Calculated properties

- InZr5(010) surface [Cmmm], 13.6 Å slab: HISS work function φ 3.7 eV
- Ga5InTeSe5, V(Se)^× defect (site 1 of 5) in a sheet, 36-atom host supercell: PBEsol (remark: doubtful) valence band maximum below the vacuum level 5.4 eV
- TaNb5W [Cm]: PET-OMAD-S (machine-learned potential) ΔEf 0.0 eV/atom
- Al3CrZn2O8 [R-3m], Cr(Zn)^× defect, 28-atom host supercell: PBEsol calculated widest gap in the density of states around EF 0.796 eV, calculated energy gap between occupied and unoccupied states 0.000 eV
- FeTaZr2, film, in (110) orientation,, ~9 Å thick, outermost Fe replaced by Co: r2SCAN work function φ 3.9 eV
- K2TlInAu4I8 [P222]: PBEsol cell volume per atom 36 Å3/atom
- Zn2SnMgO4 [Pmm2], V(Sn)^× defect, 32-atom host supercell: r2SCAN+D3(BJ) (remark: doubtful) M_tot per cell 0.444 Bohr magnetons, largest single-site spin moment (m_max) 0.070 Bohr magnetons
- SnZr2Mg [I4/mmm]: r2SCAN+SOC electronic DOS in a window of about ±0.4 eV centered on the Fermi energy 0.617 states/eV per atom
- BeP2 (beryllium diphosphide) [C2/c], Br(P) defect (site 2 of 5), sublattice concentration 1/32: r2SCAN cell parameter a 10.11 Å, lattice parameter b 10.11 Å, c-axis lattice parameter 7.986 Å, average distance from the dopant site to its 4 nearest neighbors 2.555 Å, ΔV/V (per-atom volumes) 1.716 %
- InCuGeO4 [Cc], Ga(Ge) defect, sublattice concentration 1/4: HSE06 (remark: doubtful: it includes the strain energy of another functional's geometry) ΔE_sub 0.1 eV
- Bi2BaO6 [Fddd], W(Bi) defect, sublattice concentration 1/8: PET-OMAD-S (machine-learned potential) ΔE_sub -5.7 eV
- double perovskite strontium aluminum tantalate [Fm-3m], In(Sr) defect, sublattice concentration 1/8: r2SCAN M_tot per cell 1 Bohr magnetons, largest single-site spin moment (m_max) 0.474 Bohr magnetons
- U2TlSe6 [Immm], (100) surface, 3.9 Å film: PBEsol work function φ 4.3 eV
- AuSr4N2I [R-3m], Au(I)^× defect, 32-atom host supercell, chemical potentials taken from the elemental phases: LDA (remark: doubtful: it includes the strain energy of another functional's geometry) formation energy 3.4 eV
- SnAuPd2 [P4/mmm], O(i)^× defect, 32-atom host supercell, chemical potentials taken from the elemental phases: MACE-MPA-0 (machine-learned potential) formation energy 0.5 eV
- foordite (tin niobate), vanadium substituting for niobium, sublattice concentration 1/8: HSE06 ΔE_sub 1.8 eV
- Zn8Hg2S2Te3Se5 [C2]: LDA calculated electronic band gap 0.5 eV
- VNi, (110) film, about 9 Å thick ({100} on the underlying cubic axes), with Pd for the outermost Ni: r2SCAN work function φ 4.7 eV
- Cs2NbOCl5 [I4mm], neutral Cl vacancy (site 2 of 2), 36-atom cell: r2SCAN+D3(BJ) M_tot per cell 1 Bohr magnetons, largest single-site spin moment (m_max) 0.268 Bohr magnetons
- Ti2HfSiC4(11-20) surface [P3m1], 6.7 Å slab: PBEsol valence band maximum below the vacuum level 4.0 eV
- Ta3B4 [Immm], Ga substituting for B (9-fold site), 1 in 20: HSE06 electronic DOS in a window of about ±0.4 eV centered on the Fermi energy 0.239 states/eV per atom
- AlSc7N8 [R-3m]: SevenNet-0+D3(BJ) (machine-learned potential) ΔEf -2.0 eV/atom
- In3Ag7(110) surface [C2/m], 8.1 Å slab: HSE06 (remark: doubtful) electronic DOS in a window of about ±0.2 eV centered on the Fermi energy 0.243 states/eV per atom
- Hg2PdZr [P4/mmm]: MACE-MPA-0 (machine-learned potential) (remark: doubtful: it relaxed to a cell whose proportions differ from the given one's by over 8%) isotropic shear modulus μ (Hill approximation) 23.75 GPa, VRH Young's modulus 65.78 GPa, elastic stiffness coefficient c11 111.4 GPa, elastic stiffness coefficient c12 93.95 GPa, elastic stiffness coefficient c13 81.30 GPa, elastic stiffness coefficient c33 120.9 GPa